- Ba3Sn4Bi in #140: r²SCAN mean Bader charge (Ba) 1.24 e, mean Bader charge (Sn) -0.58 e, mean Bader charge (Bi) -1.40 e
- Ba4RhI2Cl in #10: r2SCAN+rVV10 mean Bader charge (Ba) 1.17 e, mean Bader charge (Rh) -2.00 e, mean Bader charge (I) -0.88 e, mean Bader charge (Cl) -0.92 e
- Co4NiRh2Pt2 in #12: r²SCAN mean Bader charge (Co) 0.37 e, mean Bader charge (Ni) 0.21 e, mean Bader charge (Rh) -0.25 e, mean Bader charge (Pt) -0.59 e
- Tl5USe5 in #12: r2SCAN+rVV10 mean Bader charge (Tl) 0.51 e, mean Bader charge (U) 1.96 e, mean Bader charge (Se) -0.91 e
- La2Ru5B4 in #69: r²SCAN mean Bader charge (La) 1.52 e, mean Bader charge (Ru) -0.35 e, mean Bader charge (B) -0.33 e
- Ta6NiRh5 in #71: r²SCAN mean Bader charge (Ta) 1.03 e, mean Bader charge (Ni) -0.66 e, mean Bader charge (Rh) -1.10 e
- Sr2(AsO4)Br in #57: r²SCAN mean Bader charge (Sr) 1.66 e, mean Bader charge (As) 2.78 e, mean Bader charge (O) -1.33 e, mean Bader charge (Br) -0.80 e
- Y3MgNi in #11: r²SCAN mean Bader charge (Y) 0.92 e, mean Bader charge (Mg) -0.92 e, mean Bader charge (Ni) -1.85 e
- Ac2AsO2 in P-1: r²SCAN mean Bader charge (Ac) 2.10 e, mean Bader charge (As) -1.26 e, mean Bader charge (O) -1.47 e
- Fr3SbH2 in #2: r2SCAN+rVV10 mean Bader charge (Fr) 0.70 e, mean Bader charge (Sb) -0.94 e, mean Bader charge (H) -0.59 e
- Y2Pd3AgSn4 in P-4m2: r²SCAN mean Bader charge (Y) 1.74 e, mean Bader charge (Pd) -1.04 e, mean Bader charge (Ag) -0.44 e, mean Bader charge (Sn) 0.02 e
- KYb2F7 in #65: r²SCAN mean Bader charge (K) 0.93 e, mean Bader charge (Yb) 2.35 e, mean Bader charge (F) -0.80 e